Calculations on B19 RhMo (space group Pmma) ([100], [001] shear strain component = +1.5%) with r2SCAN (remark: without LO-TO splitting) yield a top zone-centre optical mode of 222 cm-1.
With PBEsol, we obtain for orthorhombic ScZrY2P2 (space group Immm) (biaxially strained by +0.8% in the (001) plane) (remark: without LO-TO splitting) a top zone-centre optical mode of 272 cm-1.
Calculations on cubic HgMg3Te4 (space group P-43m) (uniaxially strained by +3% along [001], zero transverse strain) with PBEsol (remark: without LO-TO splitting) yield a top zone-centre optical mode of 257 cm-1.
Calculations on rhombohedral W5Al2 (space group R-3m) with PBEsol (remark: without LO-TO splitting) yield a top zone-centre optical mode of 323 cm-1.